Within DFT (r2SCAN), cleavage on the (110) plane of BAs in F-43m, No. 216 (remark: this method missed its lab check; leaves out plastic flow and lattice trapping) is found to have a Griffith fracture toughness K_Ic (min. over crack front orientations) of 0.97 MPa m^0.5 and a Griffith K_Ic for the toughest crack-front direction of 1.02 MPa m^0.5.

Cleavage on the (100) plane of SiO2 in P42/mnm (rutile-type structure) was studied in DFT (r2SCAN) (remark: this method missed its lab check; leaves out plastic flow and lattice trapping), where its Griffith fracture toughness K_Ic (min. over crack front orientations) equals 1.13 MPa m^0.5 and its Griffith K_Ic for the toughest crack-front direction equals 1.15 MPa m^0.5.